* interstitial H near the interface of amorphous HfO2 on amorphous In2O3, 3.2 Å into the amorphous In2O3 from interface 1, bonded to 1 O at charge +1, bonded to 1 In at charge -1: HISS (remark: one site in one model; shallow levels aren't counted) q for E$_{VBM}$ ≤ E$_F$ ≤ E$_{CBM}$ in a-In$_2$O$_3$ 1 e